Computed values

Q: What does PBEsol+DMFT give for TiNbV2N4 [P4/mmm] (+1% biaxial strain in the (110) plane)?
A: The largest persistent d-electron local moment in the paramagnet is 1.818 Bohr magnetons and the maximum short-time (τ = 0) d-shell moment is 2.353 Bohr magnetons.

Task: estimate the PBEsol+DMFT result for VFe2C [No. 33] (-1.5% uniaxial strain along [100]).
Answer: largest persistent d-electron local moment in the paramagnet 0.426 Bohr magnetons, maximum short-time (τ = 0) d-shell moment 1.812 Bohr magnetons and mass enhancement factor 1.492

Q: What does PBEsol+DMFT give for Co2C [No. 58] (-0.8% uniaxial strain along [001])?
A: The largest persistent d-electron local moment in the paramagnet is 0.213 Bohr magnetons, the maximum short-time (τ = 0) d-shell moment is 1.451 Bohr magnetons and the mass enhancement factor is 1.521.

Task: estimate the PBEsol+DMFT result for FeCo2InN [P4/mmm].
Answer: largest persistent d-electron local moment in the paramagnet 1.516 Bohr magnetons, maximum short-time (τ = 0) d-shell moment 2.165 Bohr magnetons and mass enhancement factor 2.735

Task: estimate the PBEsol+DMFT result for BaSrNiSbO6 [No. 216] (+2% biaxial strain in the (001) plane, other dimensions held).
Answer: largest persistent d-electron local moment in the paramagnet 0.744 Bohr magnetons, maximum short-time (τ = 0) d-shell moment 1.418 Bohr magnetons and mass enhancement factor 2.652

Q: What does PBEsol+DMFT give for L10 FePt [No. 123] (+3% shear strain between [110] and [001])?
A: The largest persistent d-electron local moment in the paramagnet is 2.663 Bohr magnetons and the maximum short-time (τ = 0) d-shell moment is 2.867 Bohr magnetons.

Task: estimate the PBEsol+DMFT result for MoZn4Cd2 [No. 139].
Answer: largest persistent d-electron local moment in the paramagnet 0.364 Bohr magnetons, maximum short-time (τ = 0) d-shell moment 1.748 Bohr magnetons and mass enhancement factor 1.242

Q: What does PBEsol+DMFT give for LaMnSiN [No. 129] (-2.4% uniaxial strain along [001])?
A: The largest persistent d-electron local moment in the paramagnet is 1.500 Bohr magnetons, the maximum short-time (τ = 0) d-shell moment is 2.366 Bohr magnetons and the mass enhancement factor is 3.928.

Q: What does PBEsol+DMFT give for Ti2MnIn [No. 123]?
A: The largest persistent d-electron local moment in the paramagnet is 0.107 Bohr magnetons, the maximum short-time (τ = 0) d-shell moment is 1.843 Bohr magnetons and the mass enhancement factor is 1.224.

Q: What does PBEsol+DMFT give for Co3Ag2Cu2 [No. 8] (at 5 GPa)?
A: The largest persistent d-electron local moment in the paramagnet is 1.156 Bohr magnetons, the maximum short-time (τ = 0) d-shell moment is 1.677 Bohr magnetons and the mass enhancement factor is 3.102.

Q: What does PBEsol+DMFT give for Ru3Ni5 [No. 65]?
A: The largest persistent d-electron local moment in the paramagnet is 0.269 Bohr magnetons, the maximum short-time (τ = 0) d-shell moment is 1.571 Bohr magnetons and the mass enhancement factor is 1.536.

Task: estimate the PBEsol+DMFT result for ZrCo2Ga Heusler alloy.
Answer: largest persistent d-electron local moment in the paramagnet 0.402 Bohr magnetons, maximum short-time (τ = 0) d-shell moment 1.441 Bohr magnetons and mass enhancement factor 1.770

Task: estimate the PBEsol+DMFT result for ScHf2VC4 [No. 10].
Answer: largest persistent d-electron local moment in the paramagnet 0.088 Bohr magnetons, maximum short-time (τ = 0) d-shell moment 1.700 Bohr magnetons and mass enhancement factor 1.052

Q: What does PBEsol+DMFT give for Ca2V3O8 [No. 12]?
A: The largest persistent d-electron local moment in the paramagnet is 0.995 Bohr magnetons and the maximum short-time (τ = 0) d-shell moment is 1.563 Bohr magnetons.

Q: What does PBEsol+DMFT give for VSn3Se8 [P-3m1] (-2.25% biaxial strain in the (0001) plane, other dimensions held)?
A: The largest persistent d-electron local moment in the paramagnet is 1.288 Bohr magnetons, the maximum short-time (τ = 0) d-shell moment is 2.107 Bohr magnetons and the mass enhancement factor is 2.076.

Task: estimate the PBEsol+DMFT result for VTe2 [No. 186] (+0.75% biaxial strain in the (0001) plane).
Answer: largest persistent d-electron local moment in the paramagnet 0.955 Bohr magnetons, maximum short-time (τ = 0) d-shell moment 2.120 Bohr magnetons and mass enhancement factor 1.904